Simulation summary

crystal  system  functional  remark  result
anatase TiO$_{2}$  N-for-O substitution neighboring a Mg-for-Ti substitution, charge 0, spin 1/2, about Cs symmetry, nucleus: O with 1 N at 1.36 Å and 3 Ti at 2.06 to 2.60 Å, 1.36 Å from the atom with the most spin  r2SCAN on HSE06 geometries  -  eQV_zz/h at the ¹⁷O nucleus -10.2 MHz; Voronoi spin population of the atom 0.290 electrons
m-HfO$_{2}$  S-for-O substitution neighboring a Lu-for-Hf substitution, charge 0, spin 1/2, on the O site with 3 Hf at a mean 2.08 Å, about C1 symmetry, nucleus: O with 3 Hf at 2.12 to 2.24 Å and 1 Lu at 2.29 Å, 2.89 Å from the atom with the most spin  r2SCAN on HSE06 geometries  this charge is never the stable one  eQV_zz/h at the ¹⁷O nucleus 0.34 MHz; Voronoi spin population of the atom 0.045 electrons
monoclinic Ga$_{2}$O$_{3}$  Sr-for-Ga substitution, charge +2, spin 3/2, on the Ga site with 6 O at a mean 2.00 Å, about Cs symmetry, nucleus: O with 2 Ga at 1.87 Å and 1 Sr at 2.34 Å, 3.82 Å from the atom with the most spin  r2SCAN on HSE06 geometries  a lower, rearranged state exists; a state with opposed spins is lower; the ground state is unsure; the sign means little, as η is near 1  eQV_zz/h at the ¹⁷O nucleus -6.28 MHz
hexagonal La$_{2}$O$_{3}$  interstitial O neighboring a Zr-for-La substitution, charge 0, spin 1/2, about Cs symmetry, nucleus: O with 1 O at 2.12 Å and 5 La at 2.42 to 2.99 Å, with the most spin  r2SCAN on HSE06 geometries  this charge is never the stable one  eQV_zz/h at the ¹⁷O nucleus -7.39 MHz; Voronoi spin population of the atom 0.477 electrons